LiCuAg6O4 (C2), Cl atom occupying an O lattice site, 1 out of 8
functional: GGA-PBE
unit cell dimension a: 8.398 angstrom
b-axis length: 10.48 angstrom
c: 5.822 angstrom
average distance from the dopant site to its 5 nearest neighbors: 2.600 angstrom
volumetric strain based on volume per atom: 6.803 %